Computed values

| Compound | Symmetry | Method | Remark | Harmonic average of the effective mass of holes over crystal directions [m_e] |
|---|---|---|---|---|
| monoclinic PbNiCl₄ | C2/m, No. 12 | rev-vdW-DF2 | doubtful | 3.217 |